DFT results

Crystal & System & Theory & Remark & Segregation energy at the TiN fracture surface relative to substitutional solute in bulk CoSi (negative if favourable) [eV] \\
\hline
Cu substituting for Si at the coincidence interface of B20 CoSi(001) with Ti-terminated TiN(111) & one solute atom per 1.15 nm², matched at 6:15 surface cells, rotated by 0°, TiN strained by 1.5% and -2.4% & r2SCAN & not checked against measurements; an idealized interface, with no sites tried inside the TiN; r2SCAN probably overstates its magnetism; the host has moments that may be an artifact; the interface was relaxed in a higher electronic state; the conductor would break within itself first & 0.85 \\